Computed values

HSE06 gives MgCdGe2O4 [P4mm] a calculated minimum direct energy gap of 1.899 eV.
PBE predicts that ordered CdS0.25Se0.25Te0.5 [R3m] (biaxially strained by +3% in the (0001) plane) (remark: doubtful: the gap is so narrow that the bands may be inverted) has a hole eff. mass (directional harmonic avg.) of 0.135 m₀.
LDA predicts that PtCu2 [C2/m] (+1% biaxial strain in the (001) plane) has a cell volume per atom of 12.4 Å3/atom.
r2SCAN predicts that strontium subnitride [R-3m] has a lowest Γ-point phonon frequency excluding acoustic modes (imaginary reported as negative) of 101.6 1/cm.
PBE+U gives Ca2HfMnO6 [Fm-3m] a cell volume per atom of 12.1 Å3/atom.
PBEsol predicts that ordered K0.5Li0.5NbSe2 [P-3m1] (+2% [11-20] uniaxial strain) has a mean transverse normal strain of -0.479 %.
PBEsol predicts that niobium mononitride [P63mc] (P = 3 GPa) has a volumetric change of -1.258 %.
r2SCAN+D3(BJ) gives MgB2Cl8 [P-3m1] (remark: doubtful: it includes the strain energy of another functional's geometry) a formation energy of -1.23 eV/atom.
PBEsol gives manganese monosulfide [P63/mmc] (lattice parameters set to MnSe values) a calculated minimum direct energy gap of 0.517 eV.
r2SCAN predicts that MgCuO2 [P-6m2] has a formation energy of -1.75 eV/atom.
LDA predicts that ordered In0.5Ga0.5P0.5As0.5 [R3m] has a calculated minimum direct energy gap of 0.353 eV.
r2SCAN predicts that MgCu2O4 [Fd-3m] has a max. atomic spin moment ms of 0.946 μ_B.